Simulation summary

[r2SCAN meta-GGA] orthorhombic SnTi8GeN4O2 (Imm2), (001) biaxial strain, ε = -1.2%: volume per atom = 11.5 Å^3/atom
[DFT (PBEsol)] orthorhombic PtCs2Sb2 (Cmcm): VRH shear modulus G = 6.88 GPa, isotropic Young's modulus in the Voigt–Reuss–Hill (VRH) scheme = 18.03 GPa, Poisson's ratio (Voigt–Reuss–Hill average) = 0.310, isotropic aggregate V_P = 2.014 km/s, v_t (polycrystal) = 1.058 km/s